{"compound": "ordered ZnSe0.4Te0.6", "space_group": "Cm", "method": "PBEsol", "theoretical bandgap [eV]": 1.02}
{"compound": "ordered Ta1.5Nb0.5O5", "space_group": "Pm", "system": "uniaxial strain ε = +1% along [001]", "method": "PBE", "theoretical bandgap [eV]": 1.89}